Simulation summary

SnGeSe2 [R3m], elements: metals; HSE06+D3; energy of the cheapest swap of two unlike atoms: 0.06 eV